Calculated properties

According to BEEF-vdW on rev-vdW-DF2 geometries, an ordered monolayer of the phosphonic acid C4H11O3P (R-PO(OH)2 → RPO3H* + H*, R = butyl, H* on a surface anion) on clean rutile SnO2(110) slab (remark: not checked against measurements; sensitive to the slab's thickness; a small difference, which magnifies errors; at one density or more, not every molecule is bonded to the surface; at one density or more, protons moved, so the layer isn't quite the equation's product; at one density or more, a proton has passed between the heads, so the equation gives their average form) has a differential reaction energy per molecule from 3.11 to 4.66 molecules/nm² (negative = favorable) of -0.9 eV.

According to rev-vdW-DF2, an ordered monolayer of the amine C8H19N (R-NH2 → RNH2*, R = octyl) on unmodified niobium (110) (remark: not checked against measurements; a small difference, which magnifies errors) has a differential reaction energy per molecule from 3.72 to 4.34 molecules/nm² (negative = favorable) of -1.2 eV and a differential reaction energy per molecule from 4.34 to 5.21 molecules/nm² (negative = favorable) of -1.0 eV.

At the r2SCAN+rVV10 on rev-vdW-DF2 geometries level, an ordered monolayer of the carboxylic acid C7H5F9O2 (R-COOH → RCOO* + ½ H2, R = 1H,1H,2H,2H-perfluorohexyl) on unmodified aluminum (111) (remark: not checked against measurements; a thicker slab binds a little more weakly; a small difference, which magnifies errors) shows a differential reaction energy per molecule from 2.42 to 2.90 molecules/nm² (negative = favorable) of -2.1 eV and a differential reaction energy per molecule from 2.90 to 3.63 molecules/nm² (negative = favorable) of -2.8 eV.

According to optB88-vdW on rev-vdW-DF2 geometries, an ordered monolayer of the carboxylic acid C13H26O2 (R-COOH → RCOO* + H*, R = dodecyl, H* on a surface anion) on wurtzite ZnO, clean (10-10) surface (remark: not checked against measurements; a small difference, which magnifies errors) has a differential reaction energy per molecule from 2.98 to 3.98 molecules/nm² (negative = favorable) of -2.8 eV and a differential reaction energy per molecule from 3.98 to 4.47 molecules/nm² (negative = favorable) of -2.8 eV.